Calculations on BaMgPF [P4/nmm] (600 K) with r2SCAN meta-GGA yield a lattice thermal conductivity (κ_l) along [100] of 3.4 W/(m·K), a κ_L along b of 3.4 W/(m·K) and a lattice thermal conductivity along the c axis of 1.5 W/(m·K).

Calculations on Ag₃TiF₇ [R3m] with r2SCAN meta-GGA yield an isochoric specific heat capacity (298 K) of 0.474 J g⁻¹ K⁻¹.

Calculations on holes in AgCuGa₂Se₄ [I4̄] with HSE06 + SOC yield a S (300 K, doping 1e+18 cm⁻³) of 463 μV K⁻¹, a S (300 K, doping 1e+19 cm⁻³) of 276 μV K⁻¹, a S (300 K, doping 1e+20 cm⁻³) of 135 μV K⁻¹ and a S (300 K, doping 1e+21 cm⁻³) of 57 μV K⁻¹.

Calculations on Tl₂Hg₂PdCl₈ [C2/m] with r2SCAN+rVV10 yield a phonon free energy at 50 K of 22 meV per atom, a phonon free energy at 100 K of 13 meV per atom, a phonon free energy at 200 K of -17 meV per atom, a phonon free energy at 298 K of -58 meV per atom, a phonon free energy at 600 K of -229 meV per atom and a phonon free energy at 1000 K of -515 meV per atom.

Calculations on ordered Sn₀.₂₅Ge₀.₇₅S [Pm] with r2SCAN and r2SCAN+rVV10 (remark: signs depend on the cell's orientation) yield a Pockels tensor component r33 of 3.68 pm/V, a Pockels tensor component r13 of 1.14 pm/V, a Pockels tensor component r11 of 1.07 pm/V, a Pockels tensor component r51 of 0.80 pm/V, a Pockels tensor component r62 of -0.70 pm/V and a Pockels tensor component r53 of 0.29 pm/V.

Calculations on holes in zircon-type LaVO₄ with r2SCAN + SOC yield a S (600 K, doping 1e+18 cm⁻³) of 830 μV K⁻¹, a S (600 K, doping 1e+19 cm⁻³) of 632 μV K⁻¹, a S (600 K, doping 1e+20 cm⁻³) of 434 μV K⁻¹ and a S (600 K, doping 1e+21 cm⁻³) of 238 μV K⁻¹.

Calculations on electrons in Tl₂PdSe₂ [Pbam] with HSE06 + SOC yield a maximum S²σ/τ at 300 K of 31 ×10¹⁰ W/(m K² s), a maximum S²σ/τ at 600 K of 73 ×10¹⁰ W/(m K² s) and a maximum S²σ/τ at 900 K of 99 ×10¹⁰ W/(m K² s).

With r2SCAN + SOC, we obtain for electrons in Ba₂Si₅N₈ [Pmn2₁] a S (600 K, doping 1e+18 cm⁻³) of -662 μV K⁻¹, a S (600 K, doping 1e+19 cm⁻³) of -463 μV K⁻¹, a S (600 K, doping 1e+20 cm⁻³) of -266 μV K⁻¹ and a S (600 K, doping 1e+21 cm⁻³) of -89 μV K⁻¹.